Relaxed structures from a DFT study of C on N's site next to N on O's site in Si2N2O (Cmc21)

They can include metastable forms, forms that only their symmetry keeps from distorting, and reference structures, such as a clean host or a free molecule. Many lattices were held, and may come from another functional. Learned potentials proposed many of the starting structures, and made any amorphous part.

A supercell with the defect (1 C, 64 N, 31 O and 64 Si atoms, charge -1, net moment 1 μB), relaxed in HSE06:
160
Lattice="4.4423 8.2515 -9.7118 -4.4423 -8.2515 -9.7118 -13.327 -2.7505 0" pbc="T T T"
N -1.897 -0.672 -18.663
Si -10.469 -0.84 -17.002
Si -7.315 -0.843 -17.004
Si -1.576 -0.815 -16.975
Si -11.785 -3.59 -16.937
O -8.891 -1.14 -16.766
O -13.358 -3.895 -16.624
N -11.372 -2.069 -16.209
N -6.388 -2.077 -16.242
N -2.518 -2.055 -16.243
N -6.946 0.67 -16.247
N -1.959 0.695 -16.233
Si -10.456 -4.683 -14.556
Si -7.31 -4.676 -14.576
Si -6.02 -1.932 -14.572
Si -2.876 -1.917 -14.567
Si -10.459 0.824 -14.57
Si -7.313 0.816 -14.575
Si -1.577 0.837 -14.56
Si -11.751 -1.922 -14.549
O -8.882 -4.358 -14.321
O -4.449 -1.608 -14.317
O -8.886 1.139 -14.332
O -0.001 1.144 -14.313
N -10.832 -6.186 -13.797
N -11.371 -3.431 -13.797
N -6.391 -3.437 -13.81
N -2.485 -3.423 -13.816
N -10.838 -0.674 -13.798
N -6.945 -0.692 -13.818
N -1.958 -0.673 -13.811
N -6.387 2.055 -13.831
N -2.493 2.079 -13.807
Si -6.015 1.915 -12.151
Si -10.467 -6.331 -12.13
Si -7.32 -6.33 -12.145
Si -11.758 -3.579 -12.132
Si -6.012 -3.586 -12.142
Si -2.862 -3.573 -12.144
Si -10.457 -0.828 -12.132
Si -7.311 -0.836 -12.143
Si -1.58 -0.817 -12.138
Si -2.87 1.939 -12.126
Si -1.575 4.666 -12.13
Si 1.58 4.676 -12.14
O -8.892 -6.634 -11.892
O -13.333 -3.895 -11.902
O -4.436 -3.902 -11.909
O -8.885 -1.157 -11.899
O -4.441 1.58 -11.926
O 0.009 4.365 -11.913
N -15.258 -7.558 -11.39
N -11.377 -7.578 -11.377
N -10.848 -4.826 -11.373
N -6.932 -4.828 -11.381
N -11.375 -2.073 -11.377
N -6.391 -2.082 -11.386
N -2.499 -2.065 -11.386
N -10.837 0.678 -11.379
N -6.937 0.666 -11.393
N -1.947 0.685 -11.383
N -6.396 3.408 -11.418
N -2.479 3.43 -11.376
N 1.971 6.177 -11.381
Si -16.256 -10.112 -9.758
Si -14.892 -7.418 -9.714
Si -11.745 -7.437 -9.706
Si -6.036 -7.4 -9.72
Si -10.464 -4.675 -9.706
Si -7.323 -4.674 -9.713
Si -11.752 -1.924 -9.707
Si -6.021 -1.933 -9.713
Si -2.869 -1.917 -9.713
Si -10.463 0.83 -9.708
Si -7.311 0.815 -9.717
Si -1.576 0.845 -9.709
Si -5.961 3.564 -9.726
Si -2.917 3.628 -9.685
Si -1.536 6.324 -9.71
Si 1.598 6.345 -9.711
O -4.493 -6.945 -9.553
O -13.317 -7.109 -9.465
O -8.893 -4.335 -9.483
O -4.447 -1.613 -9.472
O -8.89 1.134 -9.481
O 0.006 1.135 -9.475
O 0.034 6.714 -9.489
N -4.453 4.023 -9.349
N -15.292 -8.916 -8.96
N -11.363 -8.941 -8.956
N -10.828 -6.185 -8.952
N -6.988 -6.187 -8.953
N -6.389 -3.443 -8.957
N -2.485 -3.423 -8.958
N -10.837 -0.677 -8.951
N -6.956 -0.704 -8.963
N -1.952 -0.674 -8.959
N -6.391 2.029 -8.968
N -2.466 2.084 -8.955
C -7.076 4.797 -8.987
N -1.827 4.808 -8.971
N 1.946 4.831 -8.952
N -11.379 -3.431 -8.95
Si -10.471 -6.331 -7.277
Si -7.33 -6.321 -7.275
Si -11.759 -3.573 -7.28
Si -6.016 -3.58 -7.284
Si -2.865 -3.579 -7.288
Si -10.454 -0.823 -7.281
Si -7.308 -0.826 -7.285
Si -1.582 -0.817 -7.288
Si -6.008 1.933 -7.306
Si -2.877 1.94 -7.305
Si -1.551 4.666 -7.293
Si 1.574 4.682 -7.279
O -4.441 -3.897 -7.051
O -8.899 -6.643 -7.018
O -13.333 -3.888 -7.045
O -8.883 -1.149 -7.038
O -4.441 1.605 -7.025
O 0.017 4.347 -6.992
N -15.28 -7.577 -6.528
N -10.846 -4.821 -6.528
N -6.941 -4.816 -6.525
N -11.38 -2.064 -6.528
N -6.388 -2.073 -6.529
N -2.491 -2.071 -6.531
N -10.813 0.694 -6.537
N -6.924 0.676 -6.531
N -1.959 0.685 -6.531
N -6.415 3.409 -6.494
N -2.476 3.431 -6.525
Si -10.464 -4.677 -4.854
Si -11.754 -1.92 -4.854
Si -6.012 -1.925 -4.855
Si -2.863 -1.922 -4.859
Si -10.445 0.837 -4.864
Si -7.299 0.827 -4.862
Si -1.576 0.831 -4.865
Si -7.313 -4.669 -4.849
O -8.89 -4.353 -4.626
O -4.437 -1.607 -4.621
O -8.873 1.152 -4.619
O -0.002 1.154 -4.624
N -11.382 -3.429 -4.106
N -6.391 -3.428 -4.097
N -2.484 -3.427 -4.1
N -10.825 -0.669 -4.118
N -6.927 -0.679 -4.099
N -1.945 -0.678 -4.104
N -2.497 2.069 -4.1
Si -11.739 -3.577 -2.421
Si -10.451 -0.817 -2.446
Si -7.302 -0.835 -2.426
Si -1.568 -0.824 -2.432
O -13.324 -3.873 -2.189
O -8.879 -1.14 -2.207
N -6.37 -2.066 -1.672
N -11.405 -2.03 -1.718
N -1.983 0.669 -1.673
